Computed values

formula  space group  system  functional  remark  result
ordered Sn0.0625Si0.4375Ge0.5  Pmm2  -  B3LYP  -  calculated largest Eg near the Fermi energy 1.432 eV; calculated E_LUMO − E_HOMO 1.432 eV
HfSnO4  P-421m  Ge substituting for Sn, 1 in 4  RS-DDH  -  calculated largest Eg near the Fermi energy 4.991 eV; calculated E_LUMO − E_HOMO 4.991 eV
Sc5SiTe5  P-1  P substituting for Te (site 3 of 3), 1 in 15  HSE06  doubtful: it includes the strain energy of another functional's geometry  ΔE_sub 0.1 eV
Sc2MgBr6  C2/m  two-dimensional crystal, thickness of 3 layers  HSE06+D3(BJ)  -  work function 3.5 eV